First-principles data

With HISS, we obtain for an As dangling bond (backed by two Ga and one As) with Se in place of the As near the interface of Al2O3 on As-terminated GaAs(001) (1.2 Å into the GaAs from interface 2, the lower As-terminated (001) face of GaAs against Al2O3) (remark: one site in one model; the same calculation in HSE06 missed its lab check) a transition level above valence band of GaAs (0/-1) of 1.15 eV and a transition level above valence band of GaAs (-1/-2) of 1.23 eV.